1. LaAgPt2Al2 (space group Cccm): r2SCAN+SOC formation energy per atom -0.8 eV per atom
2. Ca2LaTaO6 (space group C2/m): HSE06 formation energy per atom -3.2 eV per atom
3. Zr3PtCu2Zn3 (space group P-62m): HSE06 (remark: doubtful: it includes the strain energy of another functional's geometry) formation energy per atom -0.4 eV per atom
4. Al2Ga2Sb3As (space group P3m1): LDA formation energy per atom -0.2 eV per atom